Simulation summary

## P-AuBr, ε_[100] = -1.5%, uniaxial
PBE+D3(BJ) results
strain energy: 0.268 meV/atom
uniaxial stress (tension positive): -0.210 GPa

## Ag3Cu3Sn2 (No. 6), ε_biax = +1.5% in the (001) plane
PET-OMAD-S (machine-learned potential) results
strain energy: 1.669 meV/atom
average of the two in-plane principal stresses (tension taken as positive): 1.194 GPa

## zinc-blende AsGa (No. 216), ε_[111] = +1%, uniaxial
MACE-MPA-0 (machine-learned potential) results
strain energy: 0.811 meV/atom
uniaxial stress (tension positive): 1.096 GPa

## HfZrTi2O8 (C222), -1.5% biaxial strain in the (001) plane
PET-OMat-S (machine-learned potential) results
strain energy: 3.549 meV/atom
average of the two in-plane principal stresses (tension taken as positive): -2.915 GPa

## GeSn (No. 186), ε_[11-20] = +0.8%, uniaxial
DFT-LDA results
strain energy: 0.543 meV/atom
uniaxial stress (tension positive): 0.791 GPa

## HfO8Ti2V (No. 47), ε_[001] = +2%, uniaxial
MACE-MPA-0 (machine-learned potential) results
strain energy: 4.732 meV/atom
uniaxial stress (tension positive): 6.652 GPa

## AlGaO3 (No. 155), ε_biax = -1.2% in the (10-10) plane
r2SCAN meta-GGA results
strain energy: 3.866 meV/atom
average of the two in-plane principal stresses (tension taken as positive): -5.738 GPa

## GeO4Si (No. 65), ε_[001] = -2%, uniaxial
rigid-ion Morse (force field) results
strain energy: 4.971 meV/atom
uniaxial stress (tension positive): -9.143 GPa

## Br2Cr (No. 2), ε_biax = +1% in the (001) plane
SevenNet-l3i5+D3(BJ) (machine-learned potential) results
strain energy: 1.116 meV/atom
average of the two in-plane principal stresses (tension taken as positive): 0.679 GPa

## YScTa2O8 (P2), +2% uniaxial strain along [010], other dimensions held
DFT (PBE) results
strain energy: 2.918 meV/atom
uniaxial stress (tension positive): 3.750 GPa

## NaSr2SiI (P4mm), +2.25% shear strain between [100] and [001]
PET-MAD-S 1.6 (machine-learned potential) results
strain energy: 0.203 meV/atom
shear stress: 0.080 GPa

## Cu3Ni (No. 65), ε_biax = +2.4% in the (100) plane
PET-OMat-S (machine-learned potential) results
strain energy: 11.08 meV/atom
average of the two in-plane principal stresses (tension taken as positive): 6.289 GPa

## Ba2O6SnTi (No. 25), ε_biax = -1.2% in the (100) plane
rigid-ion Morse (force field) results
remark: doubtful
strain energy: 3.295 meV/atom
average of the two in-plane principal stresses (tension taken as positive): -3.345 GPa

## AlGa2N4Y (No. 6), ε_biax = -1.6% in the (001) plane
PET-OMat-S (machine-learned potential) results
strain energy: 5.299 meV/atom
average of the two in-plane principal stresses (tension taken as positive): -4.042 GPa

## PtS4Sn (No. 12), (001) plane strained biaxially by +3%, remaining dimensions unchanged
PBE+D3(BJ) results
strain energy: 13.54 meV/atom
average of the two in-plane principal stresses (tension taken as positive): 3.380 GPa

## brucite-type CdH2O2, ε_biax = +1% in the (0001) plane
MACE-MPA-0+D3(BJ) (machine-learned potential) results
strain energy: 0.900 meV/atom
average of the two in-plane principal stresses (tension taken as positive): 1.420 GPa

## BaO6SnZr2 (No. 25), ε_biax = -2.4% in the (010) plane
DFT (PBE) results
strain energy: 13.42 meV/atom
average of the two in-plane principal stresses (tension taken as positive): -6.143 GPa

## Ag2CuSn (No. 31), ε_biax = -0.5% in the (001) plane
PET-MAD-S 1.6 (machine-learned potential) results
strain energy: 0.241 meV/atom
average of the two in-plane principal stresses (tension taken as positive): -0.464 GPa

## Al9BaFe2 (No. 191), (0001) plane strained biaxially by -1.5%, remaining dimensions unchanged
DFT (PBE) results
strain energy: 5.127 meV/atom
average of the two in-plane principal stresses (tension taken as positive): -3.115 GPa

## cubic Ag2O, +1.5% [110] uniaxial strain, lateral dimensions fixed
PET-MAD-S 1.6 (machine-learned potential) results
strain energy: 0.933 meV/atom
uniaxial stress (tension positive): 1.136 GPa

## N2OTi2 (No. 36), +2.4% shear, axes [100] and [001]
DFT-LDA results
strain energy: 0.612 meV/atom
shear stress: 0.515 GPa

## BiSb3SeTe5 (Cm), +2.4% biaxial strain in the (100) plane, other dimensions held
PBE+D3(BJ) results
strain energy: 10.60 meV/atom
average of the two in-plane principal stresses (tension taken as positive): 2.166 GPa

## AlBBaF2O3 (No. 190), ε_biax = -1% in the (0001) plane
PET-OMAD-S (machine-learned potential) results
strain energy: 1.477 meV/atom
average of the two in-plane principal stresses (tension taken as positive): -2.034 GPa

## O3SrTi (No. 127), ε_biax = -0.8% in the (110) plane
PET-OMAD-S+D3(BJ) (machine-learned potential) results
strain energy: 1.883 meV/atom
average of the two in-plane principal stresses (tension taken as positive): -3.331 GPa